Relaxed structures from a DFT study of N on O's site in a stack of monoclinic HfO2(010) between TiN(001) electrodes with 7.5 more O per nm²

They can include metastable forms and reference structures, such as a clean host or a free molecule. Learned potentials proposed many of the starting structures, and made any amorphous part.

A periodic cell (Hf56N61O127Ti60), relaxed in r2SCAN:
304
Lattice="10.59 0 0 3.6134 10.0883 0 0.1705 -0.6816 30.7804" pbc="T T T"
Ti 1.603 4.238 0.02
Ti 3.916 5.962 0.046
Ti 12.788 8.476 0.038
Ti 3.321 1.721 0.159
N 10.123 4.821 0.212
N 5.982 5.468 0.241
N 8.313 7.232 0.156
N 9.605 0.37 0.337
N 1.249 2.163 0.319
N 7.616 3.079 0.326
N 3.618 3.848 0.294
N 12.466 6.368 0.264
N 4.292 7.975 0.336
N 10.736 8.879 0.253
N 6.606 9.702 0.347
N 5.334 1.426 0.354
Ti 10.055 4.712 2.129
Ti 8.352 7.216 2.096
Ti 7.726 3.004 2.231
Ti 9.484 0.482 2.295
N 7.424 0.902 2.258
Ti 5.38 1.325 2.329
Ti 1.205 2.167 2.308
N 12.127 4.27 2.275
N 8.051 5.132 2.289
Ti 6.013 5.525 2.275
N 3.935 5.94 2.303
Ti 12.441 6.372 2.31
N 12.776 8.458 2.321
Ti 10.693 8.893 2.254
Ti 6.63 9.675 2.319
N 0.959 0.041 2.363
N 3.297 1.737 2.35
N 9.772 2.602 2.387
N 5.671 3.435 2.385
Ti 3.648 3.851 2.363
N 10.384 6.792 2.376
N 6.329 7.603 2.383
Ti 4.276 8.03 2.36
N 8.671 9.291 2.361
Ti 12.108 4.284 4.43
N 10.089 4.691 4.449
Ti 0.938 0.059 4.481
N 9.473 0.48 4.46
Ti 7.42 0.899 4.471
N 5.367 1.317 4.483
Ti 3.314 1.737 4.456
N 1.242 2.167 4.454
Ti 9.762 2.615 4.457
N 7.733 3.011 4.483
Ti 5.701 3.427 4.486
N 3.612 3.846 4.462
Ti 8.068 5.102 4.482
N 6.007 5.518 4.47
Ti 3.933 5.943 4.46
N 12.447 6.368 4.468
Ti 10.383 6.785 4.456
N 8.365 7.195 4.484
Ti 6.348 7.604 4.499
N 4.255 8.04 4.474
Ti 12.755 8.453 4.451
N 10.721 8.873 4.456
Ti 8.69 9.271 4.482
N 6.623 9.717 4.484
N 12.125 4.283 6.548
N 8.682 9.282 6.548
N 0.954 0.058 6.589
Ti 9.466 0.47 6.606
N 3.289 1.759 6.568
Ti 1.234 2.212 6.622
N 9.782 2.596 6.573
N 5.678 3.43 6.615
Ti 3.589 3.862 6.573
N 8.07 5.093 6.551
Ti 6.012 5.518 6.635
N 3.93 5.949 6.62
N 10.404 6.751 6.636
Ti 4.22 8.028 6.575
N 12.787 8.445 6.551
Ti 6.655 9.716 6.641
N 7.414 0.893 6.689
Ti 5.351 1.316 6.665
Ti 7.762 2.994 6.691
Ti 12.443 6.355 6.661
N 6.332 7.613 6.658
Ti 10.728 8.877 6.719
Ti 10.103 4.67 6.841
Ti 8.399 7.169 6.831
N 9.507 0.372 8.589
N 5.204 1.454 8.603
N 1.254 2.191 8.584
N 3.571 3.929 8.591
N 4.248 8.035 8.64
N 10.874 8.797 8.603
N 6.609 9.715 8.619
N 7.715 3.011 8.685
N 5.98 5.525 8.672
N 12.469 6.392 8.708
N 8.342 7.018 8.735
Ti 0.922 0.074 8.786
N 10.148 4.659 8.786
Ti 5.679 3.416 8.908
Ti 3.956 5.926 8.933
Ti 7.521 0.818 9.026
Ti 6.25 7.656 8.954
Ti 3.168 1.979 9.169
Ti 10.383 6.853 9.335
Ti 12.819 8.37 9.263
Ti 9.719 2.609 9.527
Ti 12.162 4.207 9.488
Ti 8.038 5.084 9.643
Ti 4.7 -0.212 9.762
O 6.455 0.323 10.474
O 1.092 0.381 10.522
O 8.656 1.301 10.606
O 2.753 3.062 10.655
O 5.618 3.31 10.68
O 3.743 0.865 10.797
O 10.934 3.085 10.812
O 3.984 5.86 10.82
O 11.33 7.82 10.811
O 6.067 7.937 10.81
O 9.391 6.132 10.893
O 8.662 3.728 10.992
O 12.012 5.307 11.026
O 13.659 8.411 11.001
O 6.935 5.528 11.09
O 8.56 8.569 11.098
Hf 5.185 4.746 12.037
Hf 4.812 9.119 11.962
Hf 10.353 4.654 12.069
Hf 10.26 9.149 12.064
Hf 12.863 6.851 12.169
Hf 7.594 7.065 12.24
Hf 2.851 2.018 12.422
Hf 8.244 2.11 12.395
O 6.73 0.864 13.019
O 1.412 0.727 13.079
O 4.391 3.269 13.274
O 6.094 5.986 13.337
O 11.346 5.959 13.316
O 3.475 5.695 13.426
O 3.656 8.222 13.445
O 6.348 8.43 13.381
O 11.664 8.386 13.395
N 1.693 3.311 13.477
O 9.622 3.281 13.45
O 6.994 3.372 13.458
O 8.728 5.745 13.477
O 9.009 8.294 13.505
O 9.328 0.831 13.608
O 4.027 0.846 13.716
Hf 5.643 1.972 14.417
Hf 10.984 1.98 14.425
Hf 4.884 6.993 14.577
Hf 10.199 6.982 14.585
Hf 2.976 4.174 14.845
Hf 8.3 4.232 14.916
Hf 7.552 9.294 14.904
Hf 12.867 9.29 14.879
O 0.355 0.227 15.586
O 5.66 0.251 15.577
O 4.678 5.311 15.677
O 9.949 5.317 15.71
O 1.601 2.81 16.048
O 4.253 2.828 15.95
O 6.902 2.854 15.966
O 9.546 2.853 16.003
O 3.456 7.879 16.044
O 6.117 7.917 15.966
O 11.421 7.923 15.967
O 8.755 7.892 16.063
O 8.292 0.269 16.34
O 12.63 5.34 16.25
O 7.342 5.36 16.288
O 3.005 0.252 16.382
Hf 5.684 4.236 17.041
Hf 10.992 4.217 17.058
Hf 4.882 9.293 17.066
Hf 10.184 9.295 17.057
Hf 3.007 1.979 17.48
Hf 8.306 1.974 17.484
Hf 7.479 7.02 17.51
Hf 12.773 6.996 17.491
O 1.299 0.908 18.188
O 6.588 0.917 18.171
O 5.775 5.942 18.209
O 11.079 5.938 18.209
O 9.734 3.349 18.536
O 4.437 3.352 18.511
O 1.792 3.366 18.629
O 7.09 3.365 18.608
O 3.623 8.398 18.557
O 6.272 8.401 18.609
O 8.922 8.41 18.561
O 11.568 8.398 18.6
O 3.133 5.935 18.935
O 8.428 5.943 18.939
O 3.938 0.917 18.98
O 9.234 0.905 18.965
Hf 5.663 1.971 19.641
Hf 10.958 1.965 19.648
Hf 4.842 7.013 19.645
Hf 10.14 7.015 19.643
Hf 3.074 4.226 20.078
Hf 8.367 4.226 20.076
Hf 7.55 9.278 20.075
Hf 12.841 9.269 20.076
O 10.95 0.241 20.767
O 5.659 0.251 20.767
O 4.781 5.306 20.799
O 10.077 5.302 20.794
O 1.646 2.831 21.136
O 6.938 2.841 21.129
O 6.118 7.876 21.119
O 11.415 7.875 21.122
O 4.294 2.843 21.178
O 9.584 2.836 21.176
O 3.474 7.891 21.222
O 8.771 7.894 21.204
O 7.425 5.302 21.524
O 12.726 5.296 21.524
O 3.008 0.234 21.561
O 8.298 0.238 21.554
Hf 5.734 4.235 22.223
Hf 11.023 4.222 22.213
Hf 4.904 9.268 22.241
Hf 10.197 9.274 22.239
Hf 3.035 1.949 22.658
Hf 8.323 1.948 22.665
Hf 7.511 7.024 22.663
Hf 12.806 7.005 22.672
O 1.313 0.887 23.378
O 6.602 0.888 23.397
O 11.158 5.882 23.447
O 5.859 5.897 23.472
O 4.468 3.353 23.687
O 9.756 3.351 23.672
O 6.306 8.404 23.729
O 8.949 8.406 23.739
O 11.596 8.388 23.747
O 1.805 3.326 23.763
O 7.092 3.326 23.766
O 3.656 8.405 23.778
O 8.547 5.926 24.021
O 9.241 0.897 24.138
O 3.239 5.93 24.057
O 3.959 0.922 24.153
Hf 10.953 1.963 24.822
Hf 4.892 7.038 24.837
Hf 10.188 7.01 24.806
Hf 5.66 1.972 24.854
Hf 3.039 4.223 25.158
Hf 8.314 4.26 25.159
Hf 7.52 9.294 25.294
Hf 12.835 9.267 25.302
O 5.535 0.322 26.116
O 10.807 0.338 26.05
O 9.528 2.958 26.225
O 11.473 7.889 26.237
O 6.121 8.002 26.207
O 1.612 2.797 26.333
O 6.887 2.874 26.332
O 4.289 3.018 26.282
O 9.812 5.496 26.266
O 4.485 5.557 26.298
O 8.807 7.936 26.299
O 7.19 5.345 26.408
O 12.456 5.256 26.398
O 3.525 7.969 26.448
O 8.126 0.287 26.683
O 2.861 0.374 26.669
Hf 10.238 9.12 27.321
Hf 4.964 9.284 27.345
Hf 10.976 4.161 27.512
Hf 5.699 4.411 27.584
Hf 8.307 2.069 27.667
Hf 2.822 6.445 27.721
Hf 8.3 6.498 27.737
Hf 3.168 2.105 27.783
O 10.027 2.624 28.609
O 4.938 2.801 28.705
O 11.673 5.692 28.652
O 6.6 5.922 28.716
O 9.959 7.483 28.742
O 0.634 0.315 28.946
O 1.933 3.285 28.91
O 7.259 3.4 28.917
O 9.246 5.039 28.857
O 4.055 5.34 28.898
O 7.686 8.128 28.905
O 13.028 7.912 29.043
O 5.264 8.194 29.043
O 6.335 -0.169 29.119
O 3.334 0.749 29.197
O 8.546 0.78 29.225
Ti 10.241 1.411 30.039
Ti 10.591 6.13 30.13
Ti 6.438 7.076 30.24
Ti 8.9 8.599 30.218
Ti 5.79 2.819 30.446
Ti 8.215 4.33 30.426
Ti 4.831 9.293 30.551
Ti 7.503 0.28 30.687

A periodic cell (Hf56N61O127Ti60, net moment 0.6 μB), relaxed in HSE06:
304
Lattice="10.59 0 0 3.6134 10.0883 0 0.1705 -0.6816 30.7804" pbc="T T T"
Ti 1.656 4.283 0.049
Ti 3.92 5.928 0.069
Ti 12.765 8.418 0.073
Ti 3.293 1.71 0.176
N 10.116 4.853 0.236
N 8.303 7.27 0.18
N 1.249 2.125 0.345
N 3.617 3.837 0.314
N 6.007 5.46 0.255
N 12.453 6.365 0.267
N 10.746 8.822 0.284
N 9.586 0.366 0.358
N 5.325 1.411 0.375
N 7.594 3.067 0.35
N 4.299 7.974 0.364
N 6.569 9.704 0.371
Ti 10.021 4.73 2.089
Ti 8.35 7.222 2.1
Ti 9.491 0.446 2.275
N 7.418 0.881 2.254
Ti 5.384 1.285 2.291
Ti 1.162 2.194 2.312
Ti 7.695 2.974 2.323
N 12.117 4.254 2.275
N 8.048 5.14 2.292
Ti 6.013 5.556 2.287
N 3.945 5.918 2.298
N 12.781 8.455 2.335
Ti 10.675 8.907 2.261
N 0.938 0.049 2.377
N 3.295 1.749 2.361
N 9.784 2.583 2.392
N 5.655 3.433 2.382
Ti 3.703 3.817 2.398
Ti 12.453 6.349 2.372
N 10.37 6.777 2.398
N 6.324 7.589 2.387
Ti 4.275 8.01 2.363
N 8.671 9.289 2.363
Ti 6.62 9.678 2.373
N 1.249 2.145 4.445
Ti 12.088 4.324 4.414
N 10.083 4.681 4.443
Ti 10.387 6.747 4.449
Ti 12.735 8.392 4.446
Ti 0.96 0.007 4.479
N 9.456 0.473 4.461
Ti 7.416 0.935 4.474
N 5.369 1.307 4.478
Ti 3.32 1.667 4.453
Ti 9.732 2.642 4.451
N 7.737 3.015 4.47
Ti 5.727 3.377 4.481
N 3.6 3.846 4.451
Ti 8.068 5.063 4.476
N 6.009 5.5 4.467
Ti 3.921 5.979 4.455
N 12.435 6.364 4.476
N 8.355 7.196 4.473
Ti 6.367 7.653 4.494
N 4.253 8.034 4.47
N 10.726 8.852 4.451
Ti 8.662 9.28 4.488
N 6.621 9.707 4.481
N 3.289 1.761 6.544
N 9.798 2.579 6.542
N 12.116 4.264 6.524
N 8.069 5.099 6.523
N 12.793 8.451 6.538
N 8.688 9.275 6.541
N 0.94 0.058 6.577
Ti 9.491 0.46 6.602
Ti 1.223 2.244 6.608
Ti 7.734 2.968 6.6
N 5.667 3.425 6.597
Ti 3.618 3.842 6.557
Ti 6 5.53 6.633
N 3.935 5.937 6.614
Ti 12.444 6.326 6.589
N 10.393 6.736 6.621
N 6.332 7.592 6.643
Ti 4.2 8.011 6.553
Ti 6.646 9.711 6.584
N 7.411 0.869 6.683
Ti 5.343 1.303 6.697
Ti 10.725 8.892 6.689
Ti 8.412 7.143 6.849
Ti 10.09 4.653 6.859
N 1.285 2.181 8.547
N 9.507 0.401 8.562
N 5.186 1.468 8.576
N 3.552 3.922 8.551
N 5.983 5.501 8.627
N 4.253 8.036 8.613
N 10.888 8.774 8.565
N 6.613 9.71 8.597
N 7.709 2.995 8.66
N 12.45 6.357 8.695
N 8.341 6.986 8.705
Ti 0.938 0.04 8.759
N 10.153 4.625 8.758
Ti 5.734 3.42 8.877
Ti 3.926 5.956 8.89
Ti 6.213 7.657 8.944
Ti 7.547 0.783 8.987
Ti 3.151 2.013 9.134
Ti 12.86 8.382 9.223
Ti 10.476 6.894 9.288
Ti 9.683 2.607 9.527
Ti 12.15 4.234 9.471
Ti 8.06 5.133 9.638
Ti 4.666 -0.202 9.75
O 6.449 0.295 10.41
O 1.075 0.368 10.481
O 8.644 1.306 10.588
O 2.727 3.065 10.615
O 5.617 3.339 10.634
O 3.739 0.888 10.76
O 10.917 3.098 10.766
O 3.966 5.861 10.775
O 9.399 6.132 10.833
O 11.318 7.824 10.804
O 6.054 7.943 10.796
O 8.658 3.733 10.968
O 12.002 5.304 11.001
O 6.943 5.548 11.05
O 13.659 8.405 10.979
O 8.539 8.586 11.073
Hf 4.797 9.127 11.937
Hf 10.335 4.669 12.035
Hf 5.168 4.768 11.989
Hf 10.249 9.158 12.032
Hf 12.853 6.864 12.146
Hf 7.582 7.085 12.224
Hf 2.853 2.033 12.4
Hf 8.249 2.117 12.381
O 1.408 0.744 13.041
O 6.722 0.878 12.977
O 4.403 3.283 13.241
O 6.078 6.001 13.29
O 11.332 5.972 13.282
O 9.631 3.292 13.431
O 3.473 5.707 13.404
O 3.646 8.228 13.43
O 6.339 8.438 13.372
O 11.65 8.4 13.382
N 1.709 3.309 13.473
O 7.013 3.363 13.465
O 8.724 5.756 13.458
O 8.998 8.298 13.479
O 9.325 0.846 13.607
O 4.024 0.864 13.706
Hf 5.646 1.981 14.401
Hf 10.991 1.986 14.412
Hf 4.884 7.001 14.558
Hf 10.196 6.992 14.564
Hf 2.986 4.186 14.83
Hf 8.311 4.238 14.906
Hf 7.553 9.307 14.891
Hf 12.868 9.298 14.866
O 0.359 0.231 15.571
O 5.665 0.257 15.558
O 4.688 5.318 15.656
O 9.957 5.326 15.693
O 4.258 2.842 15.937
O 1.606 2.824 16.042
O 6.907 2.865 15.964
O 9.55 2.867 15.998
O 3.458 7.89 16.035
O 6.118 7.927 15.954
O 11.422 7.931 15.955
O 8.756 7.908 16.051
O 12.637 5.344 16.246
O 8.294 0.272 16.338
O 7.347 5.364 16.282
O 3.006 0.257 16.376
Hf 5.689 4.245 17.033
Hf 10.189 9.303 17.05
Hf 10.997 4.227 17.052
Hf 4.886 9.3 17.059
Hf 3.007 1.985 17.473
Hf 8.308 1.979 17.479
Hf 7.481 7.025 17.501
Hf 12.775 7.001 17.484
O 1.305 0.915 18.184
O 6.593 0.922 18.167
O 5.781 5.95 18.202
O 11.084 5.945 18.204
O 9.739 3.349 18.534
O 4.441 3.351 18.505
O 1.795 3.365 18.63
O 7.093 3.364 18.609
O 3.625 8.398 18.554
O 6.275 8.4 18.606
O 8.925 8.409 18.555
O 11.571 8.398 18.597
O 3.138 5.942 18.935
O 8.432 5.949 18.939
O 3.945 0.923 18.978
O 9.24 0.912 18.965
Hf 5.664 1.973 19.642
Hf 10.96 1.967 19.65
Hf 4.843 7.014 19.645
Hf 10.14 7.017 19.644
Hf 3.078 4.234 20.079
Hf 8.372 4.233 20.077
Hf 7.554 9.285 20.074
Hf 12.845 9.276 20.077
O 10.948 0.244 20.77
O 5.658 0.254 20.77
O 4.782 5.308 20.799
O 10.077 5.305 20.796
O 1.648 2.841 21.141
O 6.94 2.85 21.134
O 6.119 7.886 21.12
O 11.416 7.886 21.124
O 9.586 2.847 21.183
O 4.295 2.853 21.183
O 3.475 7.9 21.228
O 8.771 7.904 21.21
O 7.424 5.304 21.53
O 12.725 5.298 21.53
O 3.006 0.238 21.565
O 8.298 0.241 21.561
Hf 5.737 4.238 22.231
Hf 11.025 4.226 22.224
Hf 4.908 9.272 22.249
Hf 10.201 9.279 22.247
Hf 8.324 1.949 22.674
Hf 3.035 1.95 22.666
Hf 7.51 7.024 22.669
Hf 12.804 7.006 22.679
O 1.318 0.891 23.386
O 6.607 0.893 23.404
O 5.858 5.902 23.476
O 11.156 5.888 23.454
O 4.471 3.348 23.698
O 9.76 3.345 23.687
O 6.306 8.401 23.736
O 8.949 8.402 23.749
O 1.808 3.323 23.777
O 7.096 3.327 23.778
O 3.655 8.4 23.79
O 11.597 8.386 23.755
O 8.542 5.929 24.041
O 3.236 5.932 24.073
O 3.962 0.924 24.168
O 9.243 0.901 24.159
Hf 10.958 1.959 24.839
Hf 4.887 7.034 24.848
Hf 10.182 7.013 24.821
Hf 5.664 1.972 24.869
Hf 3.045 4.225 25.177
Hf 8.319 4.261 25.179
Hf 7.524 9.298 25.308
Hf 12.837 9.27 25.318
O 5.541 0.317 26.127
O 10.818 0.327 26.063
O 11.46 7.907 26.24
O 6.114 8.009 26.208
O 1.621 2.797 26.349
O 6.901 2.869 26.344
O 4.299 3.02 26.301
O 9.541 2.964 26.252
O 9.815 5.496 26.285
O 4.492 5.552 26.312
O 8.806 7.937 26.325
O 12.469 5.248 26.434
O 7.204 5.335 26.447
O 3.521 7.963 26.476
O 8.134 0.285 26.719
O 2.868 0.366 26.702
Hf 10.239 9.121 27.347
Hf 4.973 9.27 27.363
Hf 10.987 4.157 27.54
Hf 5.708 4.411 27.617
Hf 8.319 2.072 27.688
Hf 3.175 2.111 27.806
Hf 2.834 6.433 27.76
Hf 8.321 6.488 27.771
O 10.045 2.615 28.639
O 4.939 2.807 28.734
O 11.665 5.695 28.675
O 6.613 5.933 28.747
O 9.96 7.48 28.769
O 1.94 3.286 28.935
O 7.266 3.396 28.929
O 9.247 5.034 28.903
O 4.077 5.336 28.919
O 0.642 0.286 28.977
O 7.707 8.126 28.95
O 13.048 7.886 29.093
O 5.29 8.194 29.08
O 6.38 -0.187 29.166
O 3.347 0.764 29.225
O 8.568 0.8 29.259
Ti 10.286 1.388 30.031
Ti 10.588 6.09 30.154
Ti 8.93 8.572 30.228
Ti 6.451 7.06 30.265
Ti 5.739 2.82 30.493
Ti 8.154 4.272 30.462
Ti 4.84 9.247 30.592
Ti 7.526 0.341 30.713
